DFT results

Crystal & Symmetry & System & Functional & Remark & Isotropic hyperfine parameter a for zirconium-91 [MHz] \\
\hline
monoclinic ZrO$_2$ & P2$_1$/c & aluminum substitutional on zirconium adjacent to a scandium substitutional on zirconium, charge -1, spin 1/2, about C1 symmetry, nucleus: Zr with 7 O at 2.06 to 2.31 Å, 4.01 Å from the atom with the most spin & DD-PBE0 on HSE06 geometries & this charge is never the stable one; the isotropic part is numerically unsure by about 3 MHz; the isotropic part lacks core polarization & -0.61 \\